trigonal AuPd$_4$In in P3m1, #156 (at the lattice parameters of AuAg$_4$In) was studied in DFT (PBEsol), where its calculated energy band gap equals 0.00 eV.
hexagonal AuCuIn$_2$O$_4$ in P-6m2, #187 was studied in LDA+U, where its atomic volume equals 13.7 Å³ per atom.
Within r2SCAN+D4, cubic MgK$_2$ZnF$_6$ in Fm-3m, #225 is found to have an atomic volume of 12.8 Å³ per atom.
Within r2SCAN meta-GGA, orthorhombic CsRbLi$_2$Hg$_2$Se$_4$ in Cmm2, #35 (at the lattice parameters of CsRbLi$_2$Hg$_2$Te$_4$) (remark: without LO-TO splitting) is found to have a highest phonon wavenumber at q = 0 (without LO–TO splitting) of 302 1/cm.
Within DFT (PBEsol), cubic NaAu$_3$SnTe$_4$ in P-43m, #215 (remark: doubtful) is found to have a mean density of states in a window of roughly ±0.2 eV centred on E$_F$ of 0.542 states/eV per atom.
Within HSE06 hybrid DFT, tetragonal BaAg$_2$SiSe$_4$ in I-42m, #121 (+1.5% (001) biaxial strain) is found to have a lowest q = 0 optical phonon frequency ν$_{opt}$ (minus sign if imaginary) of 14.03 1/cm.
Within rVV10, trigonal VSnS$_3$Se in P3m1, #156 is found to have a net magnetic moment μ of 0.17 μB/atom.
anti-Ruddlesden-Popper Ca$_4$Sb$_2$O was studied in DFT (PBEsol) (remark: doubtful), where its low-frequency dielectric constant equals 27.0.